compound  space group  case  functional  remark  result
AlGa₂InP₄  Cm  +2% biaxial strain in the (010) plane  PBE  -  E_strained − E_unstrained 8.290 meV per atom; mean in-plane stress (negative in compression) 3.010 GPa
Bi₂HfCd  R3̄m  -  PET-OMat-S (machine-learned potential)  -  cell volume per atom 28.4 Å³/atom
ScLiS₂  R3̄m  -3% biaxial strain in the (0001) plane  PET-OMAD-S+D3(BJ) (machine-learned potential)  without LO-TO splitting  top zone-centre optical mode 402 1/cm
ZnMgO₂  P3m1  -1% biaxial strain in the (0001) plane  LDA  -  direction-averaged hole mass m_h (harmonic mean) 0.890 mₑ; E_strained − E_unstrained 1.662 meV per atom; mean in-plane stress (negative in compression) -2.204 GPa
WLi₂O₃  C2/c  on the lattice of Li2CrO3  HSEsol  -  calculated electronic band gap 0.00 eV
ZrHfSrEuO₆  F4̄3m  -  r2SCAN  -  largest local spin magnetic moment μ_spin 6.593 μ_B
AlCuNi  F4̄3m  on the lattice of PtCuAl  PBE  without LO-TO splitting  top zone-centre optical mode 210 1/cm
B₂NSb  P6̄m2  -  rev-vdW-DF2  -  formation energy per atom 1.59 eV/atom
Al₅Nb  P6₃22  +0.8% uniaxial strain along [0001]  PBE  doubtful: the average over energy may be far from the value at the Fermi level itself, and can even change the other way  N(E) within ~0.4 eV of E_F 0.508 states/eV per atom
L10 PtFe  -  +0.8% biaxial strain in the (001) plane  SevenNet-0 (machine-learned potential)  -  E_strained − E_unstrained 1.244 meV per atom; mean in-plane stress (negative in compression) 1.730 GPa
Pd2SeTe  -  sheet  HSE06  doubtful: this k-mesh is coarse for a metal  vacuum work function 5.29 eV
GaBP₂  R3m  -  PET-OMat-S (machine-learned potential)  -  cell volume per atom 16.1 Å³/atom
In₂GeSiO₇  Cm  -1.5% biaxial strain in the (100) plane  PBE  -  lowest zone-center optical phonon frequency (negative if imaginary) 92.63 1/cm
2H-TaSe₂  P6₃/mmc  -  r²SCAN+D3(BJ)  -  formation energy per atom -0.92 eV/atom
Sr2MnZn2F10  C2/m  -  PBE+U  -  cell volume per atom 13.7 Å³/atom
PdPtSi  F4̄3m  -  PW91  -  cell volume per atom 15.8 Å³/atom